First-principles data

Formula	Space group	Case	Method	Result
wurtzite AlN	-	interstitial P (P_i), net charge -1 e	HSE06	interatomic distance r(P–Al) to the 3rd through 4th closest Al atoms 2.48 Å; P–Al stretching force constant for the 3rd to 4th nearest Al atoms 2.6 eV/Å²
alpha-Al2O3	R-3c, No. 167	substitutional P on the O site (PO), uncharged, spin magnetic moment 1 μB	r2SCAN	P–Al interatomic distance (2 closest Al neighbours) 2.11 Å; k_stretch(P–Al) for the 2 nearest Al atoms 18.7 eV/Å²; interatomic distance r(P–Al) to the 3rd through 4th closest Al atoms 2.23 Å; P–Al stretching force constant for the 3rd to 4th nearest Al atoms 10.1 eV/Å²